First-principles data

monoclinic Ge2 S3 Te1 (C2) by DFT-LDA => calculated electronic band gap 1.43 eV
hcp titanium by revPBE (remark: doubtful: the average over energy may be far from the value at the Fermi level itself, and can even change the other way) => N(E) within ~0.4 eV of EF 1.179 states/eV per atom
Ga1 In1 Se1 Te1, 2D sheet, two layers, parallel, Se over a hollow by r2SCAN+rVV10 (remark: doubtful) => electron affinity (EA) 3.62 eV
triclinic Al1 As2 Ga1 In2 Sb2 (P1), 2 + 2 superlattice by PET-OMat-S (machine-learned potential) => VRH shear modulus G 25.80 GPa, E_Hill 65.19 GPa
monoclinic As1 Mg3 Sb1 (P2/c), 2 + 2 superlattice by DFT (PBEsol) => directional harmonic mean hole mass ⟨1/mh*⟩⁻¹ 0.165 m_0
Bi1 Sb1 Se2 Te1, 2D sheet, two layers, parallel, Se over Te by PET-MAD-S 1.6+D3(BJ) (machine-learned potential) => binding energy per unit area between the two layers 0.349 J m⁻²
S1 Se1 W1, 2D sheet, two layers, parallel, Se over S by r2SCAN meta-GGA (remark: doubtful) => electron affinity (EA) 4.67 eV
CuAu-ordered Ga₂SbAs (P4̄m2), 1 + 1 superlattice by DFT (PBEsol) (remark: doubtful: the k-mesh, or the interpolation on it, may be too coarse) => θD from elastic constants 271.8 K
HCdOBr (P63mc) by SevenNet-l3i5 (machine-learned potential) => enthalpy of formation -1.01 eV atom⁻¹
PtSe2, sheet, two layers, parallel, Se over Pt by WC => ionisation energy 5.13 eV
molybdenum(IV) telluride (MoTe₂), 2D sheet, two layers, turned 180°, Te over a hollow by DFT-LDA => binding energy per unit area between the two layers 0.162 J m⁻²
monoclinic Hf2 S2 Se1 Te1 (P2/m), 2 + 2 superlattice by rev-vdW-DF2 => enthalpy of formation -1.39 eV atom⁻¹
Bi1 Sb1 Te3, 2D sheet, two layers, turned 180°, Te over Te by HSE06@PBE (remark: doubtful) => electron affinity (EA) 4.10 eV
Hf2Zr2CN3 (Cm), 4 + 4 superlattice by MS2 (remark: doubtful: it includes the strain energy of another functional's geometry) => enthalpy of formation -1.68 eV atom⁻¹
trigonal Al2 In2 N1 P1 Sb2 (P3m1), 2 + 2 superlattice by DFT (PBEsol) => enthalpy of formation -0.05 eV atom⁻¹
LaYBr6 (P-6) by DFT-LDA => electron effective mass m* 1.74 m_0